{"compound": "Te4Se5", "space_group": "P1", "method": "GGA-PBEsol", "calculated VBM–CBM gap [eV]": 0.00}
{"compound": "sodium gold sulfide (NaAu3S2)", "space_group": "Fd-3m", "method": "PW91", "remark": "doubtful: the gap is so narrow that the bands may be inverted", "electron effective mass [m0]": 0.13}
{"compound": "Fe-Ni compound Fe3Ni4", "space_group": "C2/m", "system": "biaxially strained by -2% in the (100) plane", "method": "GGA-PBE", "net spin moment [μB per atom]": 1.48}
{"compound": "calcium magnesium fluoride (CaMgF4)", "space_group": "Cmc2_1", "system": "16 GPa", "method": "GLLB-SC", "calculated minimum direct band gap [eV]": 13.04}
{"compound": "Si5C3", "space_group": "P-43m", "method": "GGA-PBEsol", "atomic volume [Å^3/atom]": 12.5}
{"compound": "L12 Fe3Pd", "system": "AFM stacking of FM (111) layers", "method": "GGA-PBE", "mean density of states in a window of roughly ±0.4 eV centred on E_F [states/eV per atom]": 1.470, "highest spin moment of any atom [μB]": 2.430}
{"compound": "AlB2N2P", "space_group": "P-6m2", "system": "3 GPa", "method": "PBE+D3(BJ)", "(V − V_0)/V_0 [%]": -8.162}
{"compound": "rock-salt tin monosulfide", "method": "r2SCAN meta-GGA", "Voigt–Reuss–Hill shear modulus [GPa]": 33.41, "Hill Young's modulus E_H [GPa]": 84.39, "c11 [GPa]": 144.9, "c12 [GPa]": 16.54, "c44 [GPa]": 20.90, "ν_H": 0.263, "observed": "SnS (Pnma): shear modulus = 14.5 GPa (ultrasonic pulse echo), Young's modulus = 39.6 GPa (ultrasonic pulse echo), Poisson's ratio = 0.37 (ultrasonic pulse echo)"}
{"compound": "lead mercury telluride (PbHgTe2)", "space_group": "R-3m", "system": "4 GPa", "method": "GGA-PBE", "atomic volume [Å^3/atom]": 29.6}
{"compound": "Ga2AsSb", "space_group": "R3m", "method": "r²SCAN+rVV10", "mean density of states in a window of roughly ±0.2 eV centred on E_F [states/eV per atom]": 0.015}
{"compound": "Fe3Co4Ni2Ge3", "space_group": "P-3m1", "system": "on the lattice of Fe3Co4Ni2Si3", "method": "GGA-PBE", "net spin moment [μB per atom]": 1.11}
{"compound": "KCr7O12", "space_group": "R-3", "method": "PBE+U", "net spin moment [μB per atom]": 0.95}